3C-silicon carbide, Mg substitutional on Si ($\mathrm{Mg_{Si}}$), 3C polytype, charge -1, spin 1/2, about C3v symmetry, nucleus: C with 3 Si at 1.82 to 1.83 Å and 1 Mg at 2.06 Å, 3.44 Å from the atom with the most spin, mean of 3 alike by PBEsol on HSE06 geometries -> A$_{iso}$(¹³C) 2.75 MHz, ¹³C anisotropic hyperfine parameter b (A∥ = a + 2b) 4.67 MHz, integrated spin magnetization in the atom's Voronoi volume 0.045 electrons
cubic carbon in Fd$\bar{3}$m, #227, Al–Mg defect pair ($\mathrm{Al_{C}}$–$\mathrm{Mg_{C}}$), charge +1, spin 1, about C3v symmetry, nucleus: C with 4 C at 1.49 to 1.55 Å, 1.49 Å from the atom with the most spin, mean of 3 alike by PBEsol on HSE06 geometries -> A$_{iso}$(¹³C) -5.65 MHz, ¹³C anisotropic hyperfine parameter b (A∥ = a + 2b) 0.85 MHz, integrated spin magnetization in the atom's Voronoi volume 0.005 electrons